Calculations on a sheet of GaSe (-0.8% biaxial strain in its plane) with PBE0@PBE yield an ionization potential of 6.7 eV. With HSE06@PBE, we obtain for a 2D slab of ordered SnS1.8Se0.2 (+1% in-plane biaxial strain) (remark: doubtful) an ionization potential of 7.0 eV.